Computed values

[DFT-HSE06] RbLiMg3O4 (Cm): formation energy = -2.3 eV atom⁻¹
[DFT-PBEsol] tetragonal NbIrCo2 (P4/mmm, No. 123): formation energy = -0.3 eV atom⁻¹